* atomic H adsorbed on Al/Ni-terminated NiAl(110) precovered with 6.4 CN per nm², 0.94 nm² cell: rev-vdW-DF2 (remark: this method missed its lab check on clean surfaces) formation energy relative to H₂(g) -0.10 eV, adsorption energy difference from the bare surface (positive if weaker) 0.21 eV
* CH* on Ru(0001): RPBE//rev-vdW-DF2 (remark: the same calculation in rev-vdW-DF2 missed its lab check) reaction energy of formation from gaseous CH₄ and gaseous H₂ 0.87 eV
* Ir(CH₂CHCH₂)(CH₂CCH₂)* on Ir(111): RPBE//rev-vdW-DF2 (remark: the same calculation in rev-vdW-DF2 missed its lab check) formation energy with Ir(s), CH₄(g) and H₂(g) as reference states 6.95 eV
* oxygen interstitial in melt-quenched amorphous InGaZnO₄ (3 K/ps), at a site where it rests at charge 0 as a peroxide ion, with O bonded to Zn at 1.97 Å, Ga at 2.11 Å, In at 2.29 Å, and O bonded to Zn at 2.08 Å, Zn at 2.14 Å, Fermi level at the conduction band minimum, against ½O2: DD-PBE0 (remark: a learned potential made the glass; not checked against measurements, and a related check on crystals missed; one site in one model) energy required to form the defect in charge state -2 -1.77 eV
* SiH₂OC(CH₃)(CHC(CH₃)(O)) on Rh(211): r²SCAN+rVV10//rev-vdW-DF2 (remark: the same calculation in rev-vdW-DF2 missed its lab check; some starts fell apart, so it may be short-lived; the slab's lower magnetic state isn't used) energy of formation from CH₄(g), H₂O(g), SiH₄(g) and H₂(g) 1.45 eV
* cyclo[C(CH₂CH₃)(SiI₂)CHCHCHCH] on Ru/Si-terminated RuSi(110) in the CsCl structure type: RPBE//rev-vdW-DF2 (remark: the same calculation in rev-vdW-DF2 missed its lab check) energy of formation from CH₄(g), SiH₄(g), HI(g) and H₂(g) 6.33 eV
* N vacancy near the interface of Si₃N₄ on the polar faces of Al₀.₂₅Ga₀.₇₅N, 4.0 Å into the amorphous Si3N4 from interface 2, the N face, (000-1), of Al0.25Ga0.75N against Si3N4, at a site bonded to 3 Si, Fermi level at the VBM of Al0.25Ga0.75N, against N2 molecules: HISS (remark: one site in one model; not converged with the cell's size; not checked against measurements) formation energy of the +3 charge state -6.03 eV
* atomic Mo bound to the silicon-modified Mo(321) surface (16.2 Si adatoms per nm²), 1.11 nm² cell: rev-vdW-DF2 (remark: this method missed its lab check on clean surfaces; the surface itself rearranges; the layer rearranges into a higher form than its reference, and a lower one may exist) E_f vs. bulk Mo 0.16 eV, adsorption energy difference from the bare surface (positive if weaker) -0.36 eV